According to r²SCANh, of the electrons alone, at long wavelengths, La3AgO6 [P2/m] has a birefringence of 0.351 and a refractive index of 2.202.

According to HSE06, of the electrons alone, at long wavelengths, CuNbO3 [C2/m] has a birefringence of 0.142 and a refractive index of 2.141.

According to r²SCAN, of the electrons alone, at long wavelengths, NaBC4N4 [Fd-3m] has a birefringence of 0.000 and a refractive index of 1.374.

At the r²SCAN, of the electrons alone, at long wavelengths level, zinc blende MgO shows a birefringence of 0.000 and a refractive index of 1.688. In the lab, MgO (Fm-3m) shows a refractive index of 1.715 (at 1529.52 nm, 296.45 K).

At the HSE06, of the electrons alone, at long wavelengths level, SrTeO4 [Pbcn] shows a birefringence of 0.112 and a refractive index of 1.727.

At the r²SCAN, of the electrons alone, at long wavelengths level, In2GeTe6 [C2/c] shows a birefringence of 0.928 and a refractive index of 3.321.

At the r²SCANh, of the electrons alone, at long wavelengths level, SrIn2O4 [Pnma] shows a birefringence of 0.047 and a refractive index of 1.996.

According to HSE06, of the electrons alone, at long wavelengths, Cu2CdSiTe2S2 [C2] has a birefringence of 0.096 and a refractive index of 2.729.

At the HSE06, on the structure from r²SCAN+U, of the electrons alone, at long wavelengths level, CuMo2O7 [P2/c] shows a birefringence of 0.135 and a refractive index of 1.900.

According to r²SCAN, of the electrons alone, at long wavelengths, GaAl3N4 [Pm] has a birefringence of 0.038 and a refractive index of 2.115.

At the PBE0, of the electrons alone, at long wavelengths level, Ba2Sc2O5 [Pbam] shows a birefringence of 0.019 and a refractive index of 1.959.

At the HSE06, on the structure from r²SCAN, of the electrons alone, at long wavelengths level, CaGd2O4 [Pnma] shows a birefringence of 0.045 and a refractive index of 1.986.

According to r²SCANh, of the electrons alone, at long wavelengths, Y2ZnO4 [C2/m] has a birefringence of 0.057 and a refractive index of 1.901.

At the HSEsol, of the electrons alone, at long wavelengths level, LiInSn2Se6 [Cc] shows a birefringence of 0.064 and a refractive index of 2.365.

According to r²SCANh, of the electrons alone, at long wavelengths, Ba3WO6 [Fm-3m] has a birefringence of 0.000 and a refractive index of 2.002.

According to r²SCAN, of the electrons alone, at long wavelengths, Li4SnSe4 [Pnma] has a birefringence of 0.190 and a refractive index of 2.203.

According to r²SCAN, of the electrons alone, at long wavelengths, TaNbO2N2 [C2/m] has a birefringence of 0.263 and a refractive index of 2.694.

At the r²SCAN, of the electrons alone, at long wavelengths level, AlGeSe3 [P-31m] shows a birefringence of 0.808 and a refractive index of 2.752.

At the r²SCANh, of the electrons alone, at long wavelengths level, InGa3O6 [Cm] shows a birefringence of 0.057 and a refractive index of 1.919.

According to HSE06, of the electrons alone, at long wavelengths, ZnAlSbTe [R3m] has a birefringence of 0.022 and a refractive index of 2.947.

At the HSE06+D3, of the electrons alone, at long wavelengths level, chalcopyrite Ga2SbAs shows a birefringence of 0.002 and a refractive index of 3.468.

At the HSE06, of the electrons alone, at long wavelengths level, ScMo2O6 [P21/c] shows a birefringence of 0.362 and a refractive index of 2.773.

According to r²SCAN, of the electrons alone, at long wavelengths, CaAs2O6 [P-31m] has a birefringence of 0.173 and a refractive index of 1.833. When it is measured, the refractive index is 1.629 (at 589 nm, least principal value).

According to r²SCAN, of the electrons alone, at long wavelengths, LiNbO3-type ZnSnO3 [R3c] has a birefringence of 0.035 and a refractive index of 2.081.

At the r²SCANh, of the electrons alone, at long wavelengths level, Y2O2(O2) [P-3m1] shows a birefringence of 0.042 and a refractive index of 1.887.

At the HSE06, of the electrons alone, at long wavelengths level, Sr2La2O5 [Cmce] shows a birefringence of 0.058 and a refractive index of 1.998.

According to r²SCAN0, of the electrons alone, at long wavelengths, Sr3SiO5 [I4/mcm] has a birefringence of 0.000 and a refractive index of 1.746. Measurements on Sr3SiO5 (P4/ncc) find a refractive index of 1.795 (at 589 nm, greatest principal value).

According to HSE06, on the structure from r²SCAN, of the electrons alone, at long wavelengths, GdInO3 [P63cm] has a birefringence of 0.022 and a refractive index of 1.974.

According to r²SCANh, of the electrons alone, at long wavelengths, DyAgSe2 [P212121] has a birefringence of 0.115 and a refractive index of 2.689.

At the r²SCAN, of the electrons alone, at long wavelengths level, Sc2MoO6 [P42/mnm] shows a birefringence of 0.096 and a refractive index of 2.379.

According to r²SCANh, of the electrons alone, at long wavelengths, CuZn2AlS4 [I-42m] has a birefringence of 0.011 and a refractive index of 2.319.

According to r²SCAN, of the electrons alone, at long wavelengths, ZnTe has a birefringence of 0.000 and a refractive index of 2.797. As measured, it has a refractive index of 2.7 (zincblende, 300 K).